crystal & symmetry & theory & remark & energy relative to the composition-weighted average of TaCo3 and TaRu3 in their Pm-3m forms [meV per atom] \\
\hline
tetragonal Ta2CoRu5 & I4/mmm, No. 139 & r2SCAN+rVV10 & doubtful: it includes the strain energy of another functional's geometry & 22.59 \\